CrLi2NaO4 (I-42m) / r²SCAN / largest local spin magnetic moment μ_spin: 0.839 μ_B
VTl2Cl5F (I4mm) / GGA-PBEsol / largest local spin magnetic moment μ_spin: 0.958 μ_B
Zn3CdCsAs3 (Pmm2), neutral Zn(i), 32-atom simulation cell / LDA / largest local spin magnetic moment μ_spin: 0.000 μ_B
TiTl2LiCl6(10-10) (P-3m1), 5.9-Å-thick slab / HSE / largest local spin magnetic moment μ_spin: 0.860 μ_B
CeSI(001) (Pbca), 3.7-Å-thick slab / GGA-PBEsol / largest local spin magnetic moment μ_spin: 0.954 μ_B
monoclinic WNiO4, Li(Ni), 1 in every 4 substituted / r²SCAN (remark: not the ground state) / largest local spin magnetic moment μ_spin: 1.508 μ_B
Bi2SrS4 (Cmcm), As(S) (next to 4 Bi), 1 in every 16 substituted / r²SCAN (remark: doubtful: differences from other cells or methods may come from unequal k-meshes, smearings or other settings) / largest local spin magnetic moment μ_spin: 0.579 μ_B
LiFeSi2O6 (C2/c) / r²SCAN (remark: not the ground state) / largest local spin magnetic moment μ_spin: 4.051 μ_B
Sn3HfS6Se2 (P3m1), neutral Sn(i), 36-atom simulation cell / LDA / largest local spin magnetic moment μ_spin: 0.000 μ_B
NiPt4Co4(100) (I4/mmm), 7.9-Å-thick slab / HSE (remark: doubtful: the cells may be in different spin or electronic states, so their differences needn't come from the stated change) / largest local spin magnetic moment μ_spin: 2.311 μ_B
Mn2SrBaF12 (R-3m) / SOGGA11 / largest local spin magnetic moment μ_spin: 2.669 μ_B
WVO4 (P-421m), Nb substituting for W, 12.5% Nb / HSE / largest local spin magnetic moment μ_spin: 1.853 μ_B